Simulation summary

Ba4 O9 Ta2 in P6_3/m, under an applied pressure of 4 GPa
functional: WC
theoretical smallest direct gap: 4.108 eV

Cu3 V1 in P6_3/mmc
functional: HSE06 hybrid DFT
density of states within about 0.2 eV of the Fermi level: 0.442 states/eV per atom
largest spin moment on one atom: 2.715 μB

NaCdSi in P4/nmm, on the lattice of NaAlSi
functional: GGA-PBEsol
density of states within about 0.2 eV of the Fermi level: 0.298 states/eV per atom

Br8 C10 N2 in P2_1/c
functional: r²SCAN+D3(BJ)
lattice constant a: 6.067 Å
lattice constant b: 10.69 Å
lattice constant c: 12.84 Å
density: 3.144 g/cm³
mean distance to the nearest neighbour: 1.583 Å
β of the conventional cell: 92.86 °

NbNi7 in Fm-3m
functional: TM
volume: 11.3 Å³/atom

ZrTi2Pt in Ama2
functional: r²SCAN+rVV10
density of states within about 0.2 eV of the Fermi level: 1.186 states/eV per atom

Cr1 Mo1 N7 Ti5 in R3m
functional: GGA-PBEsol
volume: 9.2 Å³/atom

Cd3 Hg2 S1 Te4 in R3m
functional: GGA-PBEsol
elastic constant C44: 12.08 GPa
Poisson's ratio (Hill average): 0.356
longitudinal speed of sound in a polycrystal: 3.075 km/s
transverse speed of sound in a polycrystal: 1.454 km/s
elastic Debye temperature: 152.9 K

C4 Cl3 Co1 O4 Pb1 in R3
functional: rVV10
bulk modulus: 11 GPa

Ag1 Cr1 Li1 O4 in I-4
functional: GGA-PBEsol
shear modulus (Hill average): 11.74 GPa
Young's modulus (Hill average): 32.40 GPa
elastic constant C11: 55.55 GPa
elastic constant C12: 31.83 GPa
elastic constant C13: 43.09 GPa

Sn2Cd2Se3Te in C2/m, at 1.5 GPa
functional: HSE06 hybrid DFT
theoretical band gap: 0.00 eV

S12 W1 Y6 in R-3
functional: B3PW91
theoretical smallest direct gap: 1.797 eV

Cd1 Ge1 Rb4 Sn1 Zn1 in Cm, constrained to the Rb4ZnCdPbSn lattice
functional: HSE06 hybrid DFT
theoretical band gap: 0.47 eV

Ca1 Se2 Y1 in P4/mmm
functional: HSE06 hybrid DFT
remark: doubtful: it includes the strain energy of another functional's geometry
energy relative to the R-3m structure: -2.36 meV/atom

Co1 Cu1 Pd1 Pt1 in F-43m
functional: GGA-PBEsol
magnetic moment: 0.64 μB/atom

Cd1 O10 V4 in Amm2
functional: PET-OMat-S (machine-learned potential)
remark: without LO-TO splitting
highest zone-center phonon: 1056 cm-1